First-principles data

Compound	System	Functional	Remark	Ru 3d5/2 BE (vs. E_F, one-point calibration to experiment) [eV]	Binding energy offset of the ruthenium 3d5/2 photoemission peak from the substrate's own peak [eV]
bare Ru(0001) slab	surface Ru atom (bonded to H and 9 Ru; level with the adsorbate-free surface's top heavy atom; one of 2 alike) beside reacted RuCp2 (split into C10H9Ru (on Ru) and H (on Ru)), coverage = 0.99/nm2	RPBE ΔSCF on r²SCAN+rVV10 geometries	its lab check passed, but had no case like this; other products may be lower	279.65	-0.35